Calculated properties

- ordered ZnTe0.5S0.5 (Cm): r2SCAN lattice thermal conductivity along the most conductive direction at 300 K (BTE, r2SCAN) 12.24 W/(m·K)
- LuGaO3 (P6_3cm): r2SCAN lattice thermal conductivity along the most conductive direction at 300 K (BTE, r2SCAN) 17.09 W/(m·K)
- InAl2P3 (Cc), temperature: 300: r2SCAN lattice thermal conductivity along the most conductive direction at 300 K (BTE, r2SCAN) 25.97 W/(m·K), κL (avg., isotopically pure, 300 K, r2SCAN-BTE) 24.48 W/(m·K), r2SCAN BTE 4ph share of heat-carrying phonon scattering at T = 300 K 5.5 %, r2SCAN BTE mean free path Λ50 at 50% thermal conductivity accumulation at 300 K 532.7 nm, lattice thermal conductivity along the a axis at 300 K from the Boltzmann transport equation with r2SCAN 25.59 W/(m·K), b-axis κl at T = 300 K obtained by solving the BTE with the r²SCAN functional 21.86 W/(m·K)
- LaBi3Te6 (P21/m): r2SCAN+rVV10 lattice thermal conductivity along the most conductive direction at 300 K (BTE, r2SCAN) 1.23 W/(m·K)
- LuSe2 (C2/m): r2SCAN lattice thermal conductivity along the most conductive direction at 300 K (BTE, r2SCAN) 5.59 W/(m·K)
- columbite-type MgV2O6 (Pbcn): r2SCAN lattice thermal conductivity along the most conductive direction at 300 K (BTE, r2SCAN) 7.05 W/(m·K)
- Sr2SiO4 (Imma): r2SCAN lattice thermal conductivity along the most conductive direction at 300 K (BTE, r2SCAN) 2.92 W/(m·K)
- ordered In0.5Al0.5N (P3m1): r2SCAN lattice thermal conductivity along the most conductive direction at 300 K (BTE, r2SCAN) 98.93 W/(m·K)
- Ba3W2O9 (R-3c): r2SCAN lattice thermal conductivity along the most conductive direction at 300 K (BTE, r2SCAN) 1.64 W/(m·K)
- zircon-type ZrSiO4: r2SCAN lattice thermal conductivity along the most conductive direction at 300 K (BTE, r2SCAN) 24.08 W/(m·K)
- CuHg2GaS4 (I-4): r2SCAN lattice thermal conductivity along the most conductive direction at 300 K (BTE, r2SCAN) 1.00 W/(m·K)
- Sr2PdO3 (C2/c), temperature: 300: r2SCAN lattice thermal conductivity along the most conductive direction at 300 K (BTE, r2SCAN) 2.30 W/(m·K), κL (avg., isotopically pure, 300 K, r2SCAN-BTE) 2.09 W/(m·K), r2SCAN BTE 4ph share of heat-carrying phonon scattering at T = 300 K 26.3 %, r2SCAN BTE mean free path Λ50 at 50% thermal conductivity accumulation at 300 K 3.9 nm, lattice thermal conductivity along the a axis at 300 K from the Boltzmann transport equation with r2SCAN 2.08 W/(m·K), b-axis κl at T = 300 K obtained by solving the BTE with the r²SCAN functional 1.84 W/(m·K)
- LaRhSe3 (Pnma): r2SCAN+rVV10 lattice thermal conductivity along the most conductive direction at 300 K (BTE, r2SCAN) 7.44 W/(m·K)
- Mg4TeSe2S (P-4m2): r2SCAN lattice thermal conductivity along the most conductive direction at 300 K (BTE, r2SCAN) 12.36 W/(m·K), r2SCAN isotope effect P = (κ_pure − κ_nat)/κ_nat on the lattice thermal conductivity at 300 K 5.9 %
- GeSe2 (Fdd2): r2SCAN+rVV10 lattice thermal conductivity along the most conductive direction at 300 K (BTE, r2SCAN) 0.59 W/(m·K)
- antifluorite Mg2Ge (Fm-3m): r2SCAN lattice thermal conductivity along the most conductive direction at 300 K (BTE, r2SCAN) 10.14 W/(m·K), κL (avg., isotopically pure, 300 K, r2SCAN-BTE) 10.85 W/(m·K), r2SCAN BTE 4ph share of heat-carrying phonon scattering at T = 300 K 7.9 %, r2SCAN BTE mean free path Λ50 at 50% thermal conductivity accumulation at 300 K 14.6 nm, lattice thermal conductivity along the a axis at 300 K from the Boltzmann transport equation with r2SCAN 10.14 W/(m·K), b-axis κl at T = 300 K obtained by solving the BTE with the r²SCAN functional 10.14 W/(m·K); vs lab value: thermal conductivity 0.1 W/(cm K) (298 K, modulated Angström method)
- Na3LaO3 (R-3), temperature: 300: r2SCAN lattice thermal conductivity along the most conductive direction at 300 K (BTE, r2SCAN) 3.25 W/(m·K), κL (avg., isotopically pure, 300 K, r2SCAN-BTE) 2.91 W/(m·K), four-phonon contribution to the total scattering rate of heat-carrying phonons at 300 K (r2SCAN) 6.76 %, r2SCAN BTE mean free path Λ50 at 50% thermal conductivity accumulation at 300 K 41.6 nm, lattice thermal conductivity along the a axis at 300 K from the Boltzmann transport equation with r2SCAN 3.25 W/(m·K), b-axis κl at T = 300 K obtained by solving the BTE with the r²SCAN functional 3.25 W/(m·K)
- Cu2TcBr6 (P21/c), temperature: 300: r2SCAN (remark: without scattering by spins) lattice thermal conductivity along the most conductive direction at 300 K (BTE, r2SCAN) 1.21 W/(m·K), κL (avg., isotopically pure, 300 K, r2SCAN-BTE) 1.01 W/(m·K), lattice thermal conductivity along the a axis at 300 K from the Boltzmann transport equation with r2SCAN 1.06 W/(m·K), b-axis κl at T = 300 K obtained by solving the BTE with the r²SCAN functional 0.85 W/(m·K), lattice thermal conductivity along the c axis at 300 K (BTE, r2SCAN) 1.03 W/(m·K)
- SrTh2Te5 (I4/mcm): r2SCAN+rVV10 lattice thermal conductivity along the most conductive direction at 300 K (BTE, r2SCAN) 0.70 W/(m·K)
- MgInAlSe4 (I-4): r2SCAN+rVV10 lattice thermal conductivity along the most conductive direction at 300 K (BTE, r2SCAN) 7.01 W/(m·K)
- AgZnGaTe3 (I-42d), temperature: 300: r2SCAN+rVV10 lattice thermal conductivity along the most conductive direction at 300 K (BTE, r2SCAN) 2.70 W/(m·K), κL (avg., isotopically pure, 300 K, r2SCAN-BTE) 2.51 W/(m·K), r2SCAN BTE 4ph share of heat-carrying phonon scattering at T = 300 K 18.0 %, r2SCAN BTE mean free path Λ50 at 50% thermal conductivity accumulation at 300 K 117.2 nm, lattice thermal conductivity along the a axis at 300 K from the Boltzmann transport equation with r2SCAN 2.70 W/(m·K), b-axis κl at T = 300 K obtained by solving the BTE with the r²SCAN functional 2.70 W/(m·K)
- ordered InAs0.75P0.25 (P-43m): r2SCAN+rVV10 lattice thermal conductivity along the most conductive direction at 300 K (BTE, r2SCAN) 29.28 W/(m·K)
- α-CdP2: r2SCAN lattice thermal conductivity along the most conductive direction at 300 K (BTE, r2SCAN) 10.04 W/(m·K), r2SCAN isotope effect P = (κ_pure − κ_nat)/κ_nat on the lattice thermal conductivity at 300 K 1.95 %
- AgZn2InTe4 (I-42m): r2SCAN lattice thermal conductivity along the most conductive direction at 300 K (BTE, r2SCAN) 3.85 W/(m·K), r2SCAN isotope effect P = (κ_pure − κ_nat)/κ_nat on the lattice thermal conductivity at 300 K 0.83 %